At the DFT-PBEsol level, VGaSe₄ (P1̄) shows a density of 6.024 g/cm³, a mean distance to the nearest neighbour of 2.428 Å, a lattice constant a of 8.239 Å, a lattice constant b of 8.298 Å and a lattice constant c of 8.923 Å.
According to DFT-r2SCAN, Cu3LaAs2 (P-3m1) has a density of 7.624 g/cm³, a mean distance to the nearest neighbour of 2.597 Å, a lattice constant a of 4.158 Å, a lattice constant c of 6.972 Å and a mean distance from the Cu site to its first shell of neighbours of 2.639 Å.
At the DFT-r2SCAN level, Sn₂KCsAs₂ (P3m1) shows a density of 4.563 g/cm³, a mean distance to the nearest neighbour of 2.974 Å, a lattice constant a of 4.190 Å, a lattice constant c of 13.38 Å and a mean distance from the Sn site to its 3 nearest neighbours of 2.745 Å.
At the DFT-r2SCAN level, AlTa₁₂Si₅C₆ (P6̄2m) shows a density of 12.07 g/cm³, a mean distance to the nearest neighbour of 2.304 Å, a lattice constant a of 5.518 Å, a lattice constant c of 12.58 Å and a mean distance from the Ta site to its 3 nearest neighbours of 2.198 Å.